formula	symmetry	case	measured	functional	remark	result
Al3B5C	#38	-	-	rSCAN	-	density of states within about 0.2 eV of the Fermi level 0.165 states/eV per atom
ZrSiO4	P-421m	at 2.5 GPa	-	PBE	doubtful	electron effective mass 2.55 m_e
BiTiO3	#99	-	-	LDA	-	magnetic moment 0.00 μB/atom
La2FeCoSi2	#115	(001) biaxial strain, ε = -0.75%	-	PBEsol	-	energy relative to the unstrained cell 1.374 meV/atom; mean in-plane stress, positive in tension -1.481 GPa
zinc(II) sulfide	#186	starting from P63mc structure 1	ZnS (sphalerite, F-43m): formation enthalpy = -202.9 kJ/mol (298 K)	PET-OMat-S (machine-learned potential)	-	formation energy -0.82 eV/atom
Ru11Rh	#38	(010) biaxial strain, ε = +1.2%	-	r2SCAN	-	density of states within about 0.4 eV of the Fermi level 0.832 states/eV per atom; mean in-plane stress, positive in tension 8.086 GPa
4H-SiC	P63mc	+2.4% uniaxial strain along [1-100]	unstrained SiC (4H, P63mc): electron mass = 0.36 m_e (conductivity)	LDA	doubtful: the result may have an error that comes from the set-up or the analysis	electron effective mass 0.33 m_e
BaSrPt2O6	P-6m2	-	-	mBJ	-	theoretical band gap 2.85 eV
ordered Al0.5Ga0.5	#123	at a pressure of 8 GPa	-	LDA	-	lowest optical phonon at the zone centre (negative if imaginary) 146.7 cm⁻¹
TaNb5N6	#187	at a pressure of 5 GPa	-	PBE	-	density of states within about 0.4 eV of the Fermi level 0.203 states/eV per atom
ordered W0.5Mo0.5O3	#6	(001) biaxial strain, ε = -3%	-	revPBE	doubtful	electron effective mass 0.55 m_e
BaSrCoNiO5	#47	-	-	LDA	-	density of states within about 0.2 eV of the Fermi level 0.766 states/eV per atom; spin polarisation near the Fermi level -75.78 %; largest spin moment on one atom 1.968 μB
Ca4V3RuO12	#139	-	-	PBE+U	-	magnetic moment 0.05 μB/atom
Sr2RuNbO6	#87	(001) biaxial strain, ε = -0.5%	-	PBE	-	lattice constant a 5.618 Å; lattice constant c 8.071 Å; density 6.065 g/cm³; mean distance to the nearest neighbour 2.126 Å; shortest distance from Ru to its first shell of neighbours 2.020 Å; longest distance from Ru to its first shell of neighbours 2.036 Å
ordered Mg0.5Zn0.5O	#156	-	-	PET-OMat-S (machine-learned potential)	-	volume 12.3 Å³/atom
SrCaTiSnO6	#82	(100) biaxial strain, ε = -1%	-	PBE	-	theoretical band gap 2.98 eV
CdHgZn2Se4	P3m1	P3m1 order with 40% unlike pairs	-	PBEsol	-	lattice constant a 4.137 Å; lattice constant c 13.71 Å; density 6.206 g/cm³; mean distance to the nearest neighbour 2.498 Å
wurtzite cuprous chloride	-	-	-	PBEsol	-	energy relative to the rocksalt structure -145.9 meV/atom
NaZnAs	#129	(001) biaxial strain, ε = +2.25%	-	LDA	without LO-TO splitting	highest zone-center phonon 240 cm-1
CsCl-type ZnAg	-	-	-	PET-OMat-S (machine-learned potential)	-	bulk modulus 86 GPa
W2CrAlN2	P4mm	-0.5% biaxial strain in the (001) plane	-	SevenNet-0 (machine-learned potential)	doubtful: it relaxed to a cell whose proportions differ from the given one's by over 8%	energy relative to the unstrained cell 0.924 meV/atom; mean in-plane stress, positive in tension -2.804 GPa
InGa2BSb4	#25	-	-	PET-OMat-S (machine-learned potential)	-	shear modulus (Hill average) 26.88 GPa; Young's modulus (Hill average) 68.29 GPa; Poisson's ratio (Hill average) 0.270; Vickers hardness (empirical estimate) 4.059 GPa; longitudinal speed of sound in a polycrystal 3.931 km/s; transverse speed of sound in a polycrystal 2.206 km/s
FeNi2O4	#227	(001) biaxial strain, ε = -0.75%	-	LDA (VWN)	doubtful	density of states within about 0.4 eV of the Fermi level 0.756 states/eV per atom
Al4N3P	Pm	-	-	HSE06@PBE	-	theoretical band gap 1.38 eV